AFQMC on cohesion (against r2SCAN) run on Ba2Ca(BO3)2 in C2/m finished: auxiliary-field quantum Monte Carlo correction to the cohesive energy = -0.08 eV atom⁻¹
DD-r2SCANH with spin-orbit coupling run on GaSiO3 in P-31m finished: computed bandgap = 7.03 eV